Computed values

Ti6Cr6Ge3SiSb2 [P-6] was studied in r2SCAN meta-GGA, where its density equals 6.32 g cm⁻³, its energy relative to competing phases equals 53 meV per atom, its cohesive energy (E_coh) equals 4.32 eV atom⁻¹ and its DOS at EF equals 0.34 per eV per atom.

SbS2 [P21] was studied in r2SCAN+rVV10, where its shear modulus equals 17 GPa and its tensile modulus equals 39 GPa.

CoNi3 [P63/mmc] was studied in r2SCAN meta-GGA, where its E_form equals 0.02 eV atom⁻¹.

The (110) surface plane of CrAs [P4/nmm] was studied in r2SCAN meta-GGA, where its surface energy γ equals 0.70 J/m2.

CuBeO2 [P42/mmc] (double counting: following, bands: r2scan, kelvin: 600) was studied in r2SCAN+DMFT at 600 K, where its DMFT magnetic-ion character of the band-edge states (lesser of the two edge values, 0 if there is no gap or a broad band defines it) equals 43 %.

Co3TiS5 [P-3m1] was studied in r2SCAN+rVV10, where its site magnetic moment (max.) equals 1.98 μB, its spontaneous magnetization equals 0.02 T, its Fermi-level spin polarization magnitude equals 19 % and its magnetic energy difference ΔE = E_other − EFM (lowest-energy other order) equals -44 meV per magnetic atom.

Within r2SCAN+rVV10, LiCuZnIn2Te5 [P1] is found to have a density of 5.47 g cm⁻³, an energy relative to competing phases of 15 meV per atom and a cohesive energy (E_coh) of 3.05 eV atom⁻¹.

CaFeAlGe2 [P3m1] was studied in r2SCAN meta-GGA, where its site magnetic moment (max.) equals 3.10 μB, its spontaneous magnetization equals 0.00 T and its magnetic energy difference ΔE = E_other − EFM (lowest-energy other order) equals -174 meV per magnetic atom.

Within r2SCAN meta-GGA, CrB2 [I41/amd] is found to have an E_form of -0.34 eV atom⁻¹. In the lab, CrB2 (hexagonal, P6/mmm) shows a formation enthalpy of -125.5 kJ/mol (298 K).

BaSnSb2S6 [C2/c] was studied in PET-MAD, harmonic, on a structure that the potential relaxed and DFT didn't, where its minimum optical mode frequency at Γ from a machine-learning force field (MLFF, imaginary modes negative) equals 17 1/cm, its highest Γ-point phonon frequency without LO-TO splitting (machine-learning potential) equals 364 1/cm, its MLIP-predicted frequency of the softest cell-doubling mode (negative for an unstable mode) equals 9 1/cm, its imaginary soft-mode frequency from an ML potential (most negative value, 0 if none) equals 0 1/cm, its maximum phonon frequency (machine-learning potential) equals 364 1/cm and its average vibrational frequency calculated with a machine-learned force field equals 175 1/cm.

La3Co4Ni11 [Cmmm] (u: 6.5, double counting: fixed, bands: pbesol, kelvin: 600) was studied in PBEsol+DMFT at 600 K with U = 6.5 eV and a fixed double counting, paramagnetic, where its Eg (DMFT, paramagnetic) equals 0.0 eV, its DMFT mass enhancement 1/Z equals 1.97, its Sommerfeld constant per formula unit calculated within DMFT equals 174.5 mJ/(mol K²), its largest long-lived local moment along one axis in paramagnetic DMFT equals 0.90 μB and its highest DMFT-calculated instantaneous local moment along the quantization axis equals 1.63 μB.

Ru2VO4F2 [Cmmm] was studied in r2SCAN+U, where its V/N equals 10.9 A^3/atom.

Within derived from r2SCAN and from the RPA on formation and cohesion (on r2SCAN's orbitals), monoclinic LiVO3 [C2/c] is found to have an abs(ΔEf(RPA) − ΔEf(DFT)) of 0.14 eV atom⁻¹.

Within r2SCAN+U, the (100) surface plane of NaBaFe3O6 [Ia-3] is found to have a surface energy γ of 1.02 J/m2.

Hf5Fe2Cu [P4/mmm] was studied in r2SCAN meta-GGA, where its total magnetic moment per atom equals 0.00 μB/atom.

Within r2SCAN meta-GGA, LaCrGeO5 [C2/c] is found to have a density of 5.69 g cm⁻³ and a cohesive energy (E_coh) of 5.85 eV atom⁻¹.